Simulation summary

| Compound | Symmetry | Theory | AFQMC cohesive energy density [eV/Å³] |
|---|---|---|---|
| SrLi2SiTe4 | I-42m | derived from r2SCAN and from AFQMC on cohesion (with the RPA's size correction) | 0.112 |
| Li2SiO3 | Cmc21 | derived from r2SCAN and from AFQMC on cohesion (with the RPA's size correction) | 0.564 |
| LiNbO3-type zinc metastannate | R3c | derived from r2SCAN and from AFQMC on cohesion (with the RPA's size correction) | 0.393 |
| Ca2MgB2O6 | C2/m | derived from r2SCAN and from AFQMC on cohesion (with the RPA's size correction) | 0.597 |